Simulation summary

With r2SCAN meta-GGA, we obtain for orthorhombic Y$_{3}$Cu$_{8}$Zn$_{3}$ [Immm] a width of hyperbolic range of 0.00 eV and a mean interband ε2 from 800 to 2500 nm of 53. With r2SCAN meta-GGA, we obtain for SrPdCuAs2 [P4/nmm] an electrons per atom (filled shells, Pd 4d) of 9.2, a band centre from the Fermi level (filled shells, Pd 4d) of -3.69 eV, an electrons per atom (filled shells, Cu 3d) of 9.8, a band centre from the Fermi level (filled shells, Cu 3d) of -2.90 eV, an electrons per atom (filled shells, As 4s) of 1.7 and a band centre from the Fermi level (filled shells, As 4s) of -11.18 eV. Calculations on tetragonal SrRu$_{2}$BP [I4mm] with r2SCAN meta-GGA yield an electrons per atom (filled shells, Ru 4d) of 7.5, a band centre from the Fermi level (filled shells, Ru 4d) of -2.97 eV, an electrons per atom (filled shells, B 2p) of 2.4, a band centre from the Fermi level (filled shells, B 2p) of -3.49 eV, an electrons per atom (filled shells, P 3p) of 3.6 and a band centre from the Fermi level (filled shells, P 3p) of -4.62 eV. With r2SCAN+U, we obtain for NiAlCrO4 [P4122] a field gradient Vzz (Ni) of -0.32 ×10²¹ V/m², a field gradient's asymmetry (Ni) of 0.27, a quadrupole coupling size (Ni) of 1.24 MHz, a highest NQR line (Ni) of 0.627 MHz, a field gradient Vzz (Al) of -0.66 ×10²¹ V/m² and a field gradient's asymmetry (Al) of 0.89. Calculations on V6Mo5Pd [Immm] with r2SCAN meta-GGA yield an absorption of a small sphere in water (400 to 700 nm) of 9.9 μm²/μm³ and an absorption of a small sphere in water (700 to 1350 nm) of 2.9 μm²/μm³. With r2SCAN meta-GGA, we obtain for Y2Co5Cu5 [Pmmm] a volume of 14 Å³/atom. With r2SCAN meta-GGA, we obtain for hexagonal Zr$_{2}$V$_{3}$Pt [P6$_{3}$/mmc] a mean Bader basin volume (Zr) of 15.1 Å³, a mean Bader basin volume (V) of 14.8 Å³ and a mean Bader basin volume (Pt) of 25.5 Å³. With r2SCAN+rVV10, we obtain for orthorhombic Sr$_{4}$As$_{3}$ [Pbam] a gap slope with pressure of -45.3 meV/GPa, a computed gap slope with log volume of 1.73 eV, a computed least direct gap slope with log volume of 1.26 eV and a hydrostatic bulk modulus of 38.2 GPa. Calculations on orthorhombic Ho$_{2}$Rh$_{3}$Sn$_{5}$ [Cmc2$_{1}$] with r2SCAN meta-GGA yield an elastic constant (C11) of 182 GPa, an elastic constant (C12) of 84.2 GPa, an elastic constant (C13) of 96.5 GPa, an elastic constant (C22) of 174 GPa, an elastic constant (C23) of 68.6 GPa and an elastic constant (C33) of 159 GPa. With r2SCAN meta-GGA, we obtain for orthorhombic Cu$_{4}$AuZn$_{3}$ [Pmma] a states at Fermi level with spin-orbit coupling of 0.27 per eV per atom. Calculations on tetragonal Nb$_{2}$VRh$_{9}$ [P4/mmm] with r2SCAN meta-GGA yield a reflectance (450 nm) of 70 %, a reflectance (550 nm) of 68 %, a reflectance (633 nm) of 66 % and a reflectance (650 nm) of 67 %. With r2SCAN+rVV10, we obtain for RbHgAsCl6 [P312] an electron density of states mass of 1.1 m_e, an effective density of conduction states at 300 K of 2.8e+19 per cm³, a distance to the next conduction band of 0.86 eV, a hole mass of 13 m_e, a hole density of states mass of 10 m_e and an effective density of valence states at 300 K of 8.2e+20 per cm³.